Computed values

[r2SCAN meta-GGA] W solute at the Σ7(321)[-111] STGB of fcc Cu, solute concentration at the boundary of 1 atom/0.96 nm² (remark: not checked against measurements): free-surface segregation energy, ΔE_seg^FS, relative to substitutional solute in bulk Cu, with the solute where cleavage leaves it (negative = segregation favored) = 0.48 eV
[r2SCAN meta-GGA] In at the Cu(111)/β-Si3N4(0001) coincidence interface, 1 solute per 0.50 nm², 9:1 surface unit cell match, twist angle 0°, Si3N4 strain -0.3% and -0.3% (remark: not checked against measurements; an idealized interface, with no sites tried inside the Si3N4; the conductor would break within itself first; the fracture surfaces are metastable; holds only for this coverage, as the guest rebuilds the face; includes a transfer of charge that parted faces wouldn't have): surface segregation energy E_seg^surf relative to substitution in bulk Cu, solute on the Si3N4 fracture surface (negative if bound) = -1.29 eV
[r2SCAN meta-GGA] interfacial Be at coincident Cu(111)/Ru(0001), A = 0.72 nm² per solute, coincidence lattice of 13:12 surface meshes, azimuthal rotation 16.1°, Ru strained by -2.7% and -2.7% (remark: not checked against measurements; an idealized interface, with no sites tried inside the Ru; the conductor would break within itself first): energy change on moving the solute from a substitutional site in bulk copper to the ruthenium fracture surface (negative if bound) = 0.26 eV